Simulation summary

Formula	Symmetry	System	Functional	Result
Bi2Sb2As3P	Cm, No. 8	-	PBEsol	mean atomic volume 25.7 A^3/atom
rock-salt YN	Fm-3m	Ru substituting for Y, 6.25% Ru	r2SCAN	net magnetic moment of the simulation cell (spin only) 1 μ_B; largest local magnetic moment (spin contribution) 0.620 μ_B